{"compound": "CSi5", "space_group": "No. 12", "method": "GGA-PBEsol", "formation energy [eV per atom]": 0.15}
{"compound": "ZrMoC2", "space_group": "No. 160", "method": "HSE", "formation energy [eV per atom]": -0.49}
{"compound": "ScZnAsO", "space_group": "No. 129", "method": "r²SCAN", "formation energy [eV per atom]": -1.85}
{"compound": "TiTaGe2", "space_group": "No. 47", "method": "r²SCAN", "formation energy [eV per atom]": -0.28}
{"compound": "Sc6CuP2", "space_group": "No. 189", "method": "GGA-PBEsol", "formation energy [eV per atom]": -0.75}
{"compound": "Ba3SiO5", "space_group": "No. 215", "method": "MACE-MPA-0 (machine-learned potential)", "formation energy [eV per atom]": -2.95}
{"compound": "Rb2LiIrO6", "space_group": "Fm-3m", "method": "DFT-LDA", "formation energy [eV per atom]": -1.34}
{"compound": "ScCuPb", "space_group": "No. 216", "method": "TM", "formation energy [eV per atom]": -0.29}
{"compound": "PbBi2SnO6", "space_group": "No. 146", "method": "HSE", "formation energy [eV per atom]": -1.16}
{"compound": "Ca2Pt3Ag", "space_group": "No. 166", "method": "GGA-PBEsol", "formation energy [eV per atom]": -0.75}
{"compound": "Zr2CuAl", "space_group": "I4/mmm", "method": "HSE", "remark": "doubtful: it includes the strain energy of another functional's geometry", "formation energy [eV per atom]": -0.28}
{"compound": "In4Al3Sb3As4", "space_group": "No. 160", "method": "vdW-DF-C09", "remark": "doubtful: it includes the strain energy of another functional's geometry", "formation energy [eV per atom]": -0.17}